First-principles data

According to r²SCAN+rVV10, a bilayer of MoSiGeN4 (N-Ge-N-Mo-N-Si-N from the bottom) on WSi2N4 with its upper layer shifted 5/6 of the cell's long diagonal from AbBcBbA AcCbCcA stacking (sites lettered from the bottom, anions in capitals, strained to a common lattice, AbBcBbA BaAcAaB is at 1/3) (remark: not checked against measurements) has a stacking energy relative to AbBcBbA BaAcAaB of 62.88 meV per unit cell, an interlayer separation measured between the facing planes of atoms of 3.219 angstrom and a potential step (top vacuum minus bottom vacuum) of 564.6 mV.